formula	space group	system	theory	remark	result
orthorhombic nickel monosilicide (NiSi)	Pnma	F_{i}, most stable site, F taken from HF with release of H2	r2SCAN+rVV10 on rescaled r2SCAN geometries	not checked against measurements	solution energy (without zero-point energy) 3.35 eV; solution energy (with zero-point energy from r2SCAN) 3.30 eV
interstitially incorporated Ru in amorphous Zr2Al2O7	-	charge 0, mean over cells' lowest sites	r²SCAN	not checked against measurements; a learned potential made the glass	solution energy (against bulk Ru) 3.24 eV; solution energy (against a free Ru atom) -3.04 eV